Computed values

1. SiI$_2$ adsorbed on CoSi(100) exposing both Co and Si atoms: detailed balance with unit sticking on rev-vdW-DF2 (remark: this method missed its lab check on binding energies; some starts fell apart, so it may be short-lived) log10 of the desorption rate constant in s⁻¹ (200 °C) -20.0, log10 of the desorption rate constant in s⁻¹ (300 °C) -13.5, log10 of the desorption rate constant in s⁻¹ (400 °C) -9.0
2. a-In–Ga–Zn–O with cation ratio In:Ga:Zn = 1:1:4, In atom (bonded to 6 O; 2.79 Å from the defect) at interstitial H (charge +1; as a hydroxyl; nearest metals Zn at 2.5 Å, In at 2.6 Å, Ga at 2.7 Å, In at 2.8 Å and Zn at 2.9 Å): HSE06 on r2SCAN geometries (remark: such values missed their lab check, which had only other elements; a learned potential made the glass; the sign means little, as η is near 1) quadrupole coupling C_Q of ¹¹⁵In 167 MHz
3. the reaction N2H4* + Br* → NH2NH* + HBr* on W(110): r2SCAN+rVV10//rev-vdW-DF2 (remark: the same calculation in rev-vdW-DF2 missed its lab check; a lower path, on which other bonds change too, may exist) activation barrier from the separately adsorbed reactants 2.46 eV
4. amorphous In-Ga-Zn oxide (In:Ga:Zn = 1:1:2), Zn atom (bonded to 4 O; 3.40 Å from the defect) at an O vacancy holding one H (charge +1; as H on metal; the missing O was bonded to 2 Ga and 1 Zn; nearest metals Ga at 1.8 Å, Ga at 2.1 Å, Ga at 3.2 Å, Zn at 3.4 Å and Zn at 3.4 Å): DFT (r2SCAN) (remark: not checked against measurements; a learned potential made the glass; includes a lasting rearrangement of the glass; without the cell's charged background, about 0.2 eV higher per unit of positive charge; with the core hole its sign may differ) initial-state Zn 1s binding-energy shift (relative to its element's mean in the defect-free film) -0.14 eV, initial-state Zn 1s binding-energy shift (relative to the same atom without the defect) 0.06 eV
5. gas-phase electron-impact dissociative ionization e + Ru(CO)(NH$_3$) → Ru(NH$_3$)⁺ + CO + 2e: r2SCAN-D4//ωB97X-D3(BJ) (remark: not checked against measurements) thermochemical threshold energy at 0 K 9.02 eV
6. clean ruthenium (0001) surface, ordered monolayer of the alkyne C6H10 (R-C≡CH → RCC* + ½ H2, R = butyl), 3.97 molecules per nm², 1 per cell: optB88-vdW on rev-vdW-DF2 geometries (remark: this kind of calculation missed its lab check; such changes were mostly too negative; noisy by about 0.05 eV) change in work function on coating -1.25 eV
7. amorphous MoO$_3$ (a proxy for native Mo oxide) versus amorphous SiO$_2$ at OH coverages of 4.1 and 4.1 nm⁻² respectively, initial uptake of Hf(NO3)4 with no inhibitor, precursor at 10 Pa: transition-state theory on ωB97M-V//r2SCAN+rVV10 (no better than guessing on published processes) (remark: r2SCAN+rVV10 missed its lab check on sticking probabilities; first steps on ideal surfaces, not a film's selectivity; one patch of a glass that a learned potential made; the slab has a lower form; this approach missed its lab check on selectivity) log10 of the uptake rate on oxidised Mo over that on SiO2 (250 °C) -0.7, log10 of the uptake rate on oxidised Mo over that on SiO2 (350 °C) -0.4
8. reaction AlH(Me-amd)* → Al(Me-amd)* + H* on Ir(111), Me-amd: N,N'-dimethylacetamidinate: harmonic transition-state theory on rev-vdW-DF2 (remark: this method missed its lab check on barriers; a bond is so stretched that an adsorbate may be little more than its pieces) log10 of the forward rate constant in s⁻¹ (200 °C) 11.9, log10 of the forward rate constant in s⁻¹ (300 °C) 12.1, log10 of the forward rate constant in s⁻¹ (400 °C) 12.3
9. a C vacancy near the interface of SiO2 on the polar faces of 4H-SiC, 3.8 Å into the 4H-SiC from interface 1, the Si face, (0001), of 4H-SiC against SiO2, at a site bonded to 4 Si: hybrid DFT (HSE06) (remark: one site in one model; this method missed its lab check) isotropic Si-29 hyperfine coupling of the atom with the most spin (charge state +1) -311.8 MHz
10. gaseous Ir(OAc), name: (acetato)iridium: ωB97M-V//ωB97X-D3(BJ) (remark: a ground state's spin is unsure; not a one-electron transition, so may not be a spectrum's first strong band) change in the cation's energy on relaxing from the neutral's geometry -0.62 eV
11. substitutional F at the O site in an amorphous Ta$_2$O$_5$ stack between TiN(001) electrodes with 5.2 extra O/nm², 2.0 Å from the electrode's outer plane at interface 1, at a site bonded to 1 Ta + 1 Ti, 8.6×10¹³ per cm²: DFT-PBEsol (remark: one site in one model; not checked against measurements) formation energy at the electrode's Fermi level (against F2 molecules and O2 molecules) -0.53 eV
12. alpha-quartz SiO$_2$ in P3$_2$21, No. 154, iron in an interstitial position, net spin 3 μB at charge +1 and 4 μB at charge 0, in a metastable form at charge 0: DFT (r2SCAN) (remark: from an extrapolated curve; such values missed their lab check) relaxation energy (charge 0, from the geometry of charge +1) 2.05 eV, Huang Rhys factor (charge 0, from the geometry of charge +1) 60
13. beta-Si$_3$N$_4$, hafnium-for-silicon substitution, net spin 0 μB at charge 0 and 1 μB at charge -1: HISS (remark: such barriers missed their lab check, and real ones can be far lower) classical capture barrier from the configuration-coordinate curves (electron capture at charge 0) 0.07 eV, Marcus capture barrier (electron capture at charge 0) 0.02 eV
14. otherwise H-covered Si(001)-2×1, reaction SnH2* → Sn* + H2(g) (elimination from an adsorbed fragment; the group's H leaves with one of its own H atoms) bridging neighbouring atoms of two dimers in one row (Si and Si), 2.36 nm² cell: HSE06-D3(BJ)//r2SCAN+rVV10 (remark: its k-points omit Γ, so the gap may be too wide) calculated gap of the thin slab with its surface states (before the step) 2.39 eV, highest occupied level of the slab (before the step, relative to vacuum) -5.57 eV, lowest unoccupied level of the slab (before the step, relative to vacuum) -3.18 eV, calculated gap of the thin slab with its surface states (at the transition state) 2.08 eV, calculated gap of the thin slab with its surface states (after the step, with any gaseous product gone) 1.61 eV, highest occupied level of the slab (after the step, with any gaseous product gone, relative to vacuum) -5.12 eV
15. unimolecular gas-phase decomposition of CuCl(N$_2$) to CuCl + N$_2$: B2GP-PLYP-D3(BJ)//ωB97X-D3(BJ) (remark: not checked against measurements) bond dissociation energy at 0 K 1.17 eV
16. an isolated pair of neutral Se and Kr atoms, lowest electronic state found, relative to the separate atoms: scalar-relativistic ωB97M-V (remark: not checked against measurements) interaction energy (1.3 Å apart) 47.85 eV, interaction energy (1.4 Å apart) 31.93 eV, interaction energy (1.5 Å apart) 21.23 eV, interaction energy (1.6 Å apart) 14.07 eV, interaction energy (1.8 Å apart) 6.196 eV, interaction energy (2 Å apart) 2.834 eV
17. breakup of the free negative ion WHF$_5$⁻ into WHF$_4$⁻ and F fragments: ωB97M-V//ωB97X-D3(BJ) (remark: not checked against measurements) dissociation energy at 0 K 5.02 eV
18. InGaZnO$_4$ in P2/m, No. 10, tin-for-gallium substitution, Ga and Zn ordered in rows, charge +1, atom: O with 1 Ga at 1.91 Å, 1 Sn at 1.99 Å and 2 Zn at 2.01 to 2.39 Å, 2.0 Å from the defect: PBEsol ΔSCF on r2SCAN geometries (remark: such values missed their lab check) core-level O 1s binding-energy shift (relative to the same site in the perfect crystal) 0.68 eV, core-level O 1s binding-energy shift (relative to the mean over O's sites in the perfect crystal) 0.94 eV
19. antipolar Pbca phase of Hf$_{0.5}$Zr$_{0.5}$O$_2$ with 6.25% of the cations replaced by La, another 3.12% by Ti and 1.56% of the O atoms removed for charge compensation, stress-free, one quasi-random Zr15Hf14La2TiO63 cell: r2SCAN+rVV10 mean Bader charge of La 2.14 e, mean Bader charge of Hf 2.72 e, mean Bader charge of Zr 2.69 e, mean Bader charge of Ti 2.35 e, mean Bader charge of O -1.35 e
20. surface reaction Ti(N(CH3)2)2Cl2(ads) + AlCl2(ads) → Ti(N(CH3)2)2Cl(ads) + AlCl3(ads) on aluminum-terminated γ-TiAl(110): rev-vdW-DF2 (remark: this method missed its lab check) activation barrier from the separately adsorbed reactants 0.46 eV
21. HfBr$_3$ in P6$_3$/mcm, No. 193: RPBE//rev-vdW-DF2 (remark: not checked against measurements; has imaginary modes; open d shells are described poorly without a U) harmonic enthalpy of formation at 298 K (from solid Hf and Br2 gas at 1 bar) -1.267 eV/atom
22. a-In–Ga–Zn–O with cation ratio In:Ga:Zn = 5:1:6, O atom (bonded to 2 In and 1 Ga; to 1 In, 1 Ga and 1 Zn without the defect; 3.82 Å from the defect) at an O vacancy holding two H (charge 0; as two H on metals; the missing O was bonded to 2 In and 1 Ga; nearest metals Ga at 1.8 Å, In at 2.1 Å, Zn at 3.0 Å, In at 3.2 Å and Zn at 3.4 Å): DFT (r2SCAN) (remark: not checked against measurements; a learned potential made the glass; includes a lasting rearrangement of the glass; with the core hole its sign may differ) initial-state O 1s binding-energy shift (relative to its element's mean in the defect-free film) -0.09 eV, initial-state O 1s binding-energy shift (relative to the same atom without the defect) 0.06 eV
23. an extra La atom in hydrogenated amorphous silicon carbide (SiC:H) with 42% H, mean over cells' lowest sites: r2SCAN+rVV10 on r2SCAN geometries (remark: not checked against measurements; the glass is a bond-switching model) transition level above valence band (+3/+1) 0.13 eV
24. amorphous In-Ga-Zn oxide (In:Ga:Zn = 2:2:1), O atom (bonded to 2 Ga and 1 Zn; 2.63 Å from the defect) at interstitial H (charge +1; as a hydroxyl; nearest metals Ga at 2.3 Å, Ga at 2.4 Å, Ga at 2.6 Å, Zn at 2.7 Å and In at 2.7 Å): LAK on r2SCAN geometries (remark: such values missed their lab check; a learned potential made the glass) quadrupole coupling C_Q of ¹⁷O 4.66 MHz
25. substitutional chlorine on the sulfur sublattice of an unsupported 2H-MoS$_2$ monolayer at 2% tensile biaxial strain: rev-vdW-DF2 (remark: a carrier spreads over the cell; such values missed their lab check) transition level above valence band (+1/0) 0.88 eV, transition level below conduction band (+1/0) 0.43 eV, transition level relative to the vacuum level (+1/0) -5.18 eV
26. interstitial H near the interface of pseudomorphic Si0.5Ge0.5 on Si(001), 1.4 Å into the Si0.5Ge0.5 from interface 1, bonded to 1 Ge + 1 Si at charge +1, bonded to 1 Si at charge -1: hybrid DFT (HSE06) (remark: one site in one model) net spin moment (charge state 0) 1 μB, length of the H atom's shortest bond, to Si (charge state 0) 1.577 Å, intrinsic atomic orbital (IAO) charge of the H atom (charge state 0) -0.10 e, largest Hirshfeld spin of one atom, on Ge (charge state 0) 0.18 μB
27. a (001) superlattice of rock-salt MgO and BeO, 4 and 2 cation planes in turn, stress-free, space group Pmn21, pseudocubic axes a ≤ b, single domain at 0 K and fixed strain: r2SCAN+rVV10 with PBEsol's Born charges and ε∞ (remark: not checked against measurements; the rock-salt cell is probably only metastable; r2SCAN+rVV10 misses the rise in permittivity seen in real (Be,Mg)O films) mean static permittivity 10.9, static permittivity normal to the layers 12.0, static permittivity along a 10.4, static permittivity along b 10.4, static permittivity along c 12.0
28. a-In–Ga–Zn–O with cation ratio In:Ga:Zn = 1:3:2, O atom (neighbours Ga at 1.83 Å (which has 3 O), Zn at 1.89 Å (4 O), Zn at 2.08 Å (4 O); 2.8 Å from the defect) at an O vacancy holding two H (charge 0; as two H on metals; the missing O was bonded to 2 Ga and 1 Zn; nearest metals Ga at 1.7 Å, Zn at 2.0 Å, Ga at 2.0 Å, Ga at 3.1 Å and In at 3.4 Å): LAK ΔSCF on r2SCAN geometries (remark: not checked against measurements; a learned potential made the glass) core-level O 1s binding-energy shift (relative to its element's mean in the defect-free film) -0.26 eV
29. N(CH$_3$)$_3$(ads) → CH$_3$N(CH$_2$)CH$_3$(ads) + H(ads) on Al-terminated Al$_3$Ta(110): harmonic transition-state theory on RPBE//rev-vdW-DF2 (remark: a lower minimum than the products' lies just after the saddle) log10 of the backward rate constant in s⁻¹ (300 °C, per site at unit coverages) 2.6
30. bare Cu(111) surface, surface Cu atom (bonded to 9 Cu, and to N of the adsorbate; 0.1 Å above the adsorbate-free surface's top heavy atom; one of 3 alike) beside adsorbed atomic N, coverage 1.14 per nm²: r2SCAN+rVV10 shortest bond length Cu-Cu 2.47 Å, longest bond length Cu-Cu 2.67 Å, bond length Cu-N (to the adsorbate) 1.82 Å
31. gaseous La(SiH3)3, name: tris(silyl)lanthanum: r2SCAN-D4//ωB97X-D3(BJ) (remark: not checked against measurements) vertical ionization energy 7.72 eV, adiabatic ionization energy (the cation is rearranged) 5.71 eV, vertical electron affinity 1.53 eV, adiabatic electron affinity 1.75 eV, anion vertical detachment energy 1.78 eV
32. a-In–Ga–Zn–O with cation ratio In:Ga:Zn = 2:1:1, O atom (bonded to 2 In and 1 Ga at 1.93 to 2.17 Å), defect-free, quenched sample 1: r2SCAN with semicore states (remark: such values missed their lab check; a learned potential made the glass) quadrupole coupling C_Q of ¹⁷O 2.86 MHz